At the DFT (PBE) level, PNbS4 (space group I-4) (+2% biaxial strain in the (001) plane, other dimensions held) (remark: without LO-TO splitting) shows a highest phonon wavenumber at q = 0 (without LO–TO splitting) of 406 cm-1.